Simulation summary

fluorite calcium difluoride, at 4 GPa by DFT (PBE) => CBM effective mass 0.56 m_0
Cd₂HgS₂Se [No. 119] by DFT (PBEsol) (remark: doubtful: the gap is so narrow that the bands may be inverted) => CBM effective mass 0.03 m_0
2H-SnS2 [P-3m1], -2% biaxial strain in the (0001) plane by r²SCAN+D3(BJ) => CBM effective mass 0.42 m_0
BeCdSSe [P3m1] by DFT (PBEsol) => CBM effective mass 0.15 m_0
CdAs2O6 [P-31m] by DFT-LDA => CBM effective mass 0.26 m_0
CsK₂P [No. 225] by r2SCAN meta-GGA => CBM effective mass 0.21 m_0
Al₃P₂Sb [No. 119], +0.8% biaxial strain in the (001) plane by PBE+D3 => CBM effective mass 0.35 m_0
rock-salt strontium sulphide [No. 225], +1.5% biaxial strain in the (001) plane by DFT (PBEsol) (remark: doubtful) => CBM effective mass 0.41 m_0
CdMgSSe [No. 156] by GLLB-SC => CBM effective mass 0.22 m_0
halite (table salt) by DFT (PBEsol) => CBM effective mass 0.39 m_0
ScAl3N4 [Cm] by DFT (PBEsol) => CBM effective mass 0.31 m_0
CdPbS₂ [No. 115], on the lattice of CdHgS2 by DFT (PBEsol) => CBM effective mass 0.44 m_0
Ga2AlAs3 [I-4m2] by rSCAN => CBM effective mass 0.08 m_0
zinc-blende carborundum, -2.4% biaxial strain in the (001) plane by GFN1-xTB (tight binding) => CBM effective mass 0.43 m_0 [experiment: unstrained SiC (zincblende, F-43m): electron mass = 0.31 m_e]
rutile stannic oxide [No. 136] by AM05 => CBM effective mass 0.14 m_0 [experiment: electron mass = 0.3 m_e (density-of-states)]
TiSiO₄ (titanium orthosilicate) [No. 216] by LAK => CBM effective mass 4.12 m_0